Formula & Symmetry & Method & Remark & Formation energy from the elements [eV atom⁻¹] \\
\hline
ordered CaZn0.5Cd0.5As & P2/m & DFT (r2SCAN) & - & -0.86 \\
Ni3Au2Zn3 & P-4m2 & DFT-PBEsol & - & -0.16 \\
Sn2PtS3Se3 & P3m1 & PBEsol+D3(BJ) & doubtful: it relaxed to a cell whose proportions differ from the given one's by over 8% & -0.46 \\
K2PtI2Br2 & Cmmm & TPSS & doubtful: it includes the strain energy of another functional's geometry & -1.07 \\
HfNbAg & P4/nmm & r²SCAN+D3(BJ)-ATM+SOC & - & -0.07 \\
KRbAsOF5 & Imm2 & DFT (r2SCAN) & - & -2.55 \\
LiAuH2 & R-3m & hybrid DFT (HSE06) & - & -0.25 \\
Pt2Ag7 & P-62m & DFT-PBEsol & - & 0.05 \\